Computed values

r2SCAN+rVV10 on rescaled r2SCAN geometries run on Pd (space group Fm-3m, #225), vacancy-trapped sulfur (remark: not checked against measurements; run without spin, though r2SCAN would give the crystal moments) finished: common logarithm of the vacancy content per matrix atom that puts half of the S in S–vacancy complexes at 100 °C = -22.1, common logarithm of the vacancy content per matrix atom that puts half of the S in S–vacancy complexes at 400 °C = -13.1, common logarithm of the vacancy content per matrix atom that puts half of the S in S–vacancy complexes at 800 °C = -8.9
PBEsol on rescaled r2SCAN geometries run on CoAl (space group Pm-3m), S trapped at a vacancy of Al (remark: not checked against measurements; run without spin, though r2SCAN would give the crystal moments; the small cell strains the interstitial, raising its energy) finished: common logarithm of the vacancy content per matrix atom that puts half of the S in S–vacancy complexes at 100 °C = -80.2, common logarithm of the vacancy content per matrix atom that puts half of the S in S–vacancy complexes at 400 °C = -44.5, common logarithm of the vacancy content per matrix atom that puts half of the S in S–vacancy complexes at 800 °C = -28.0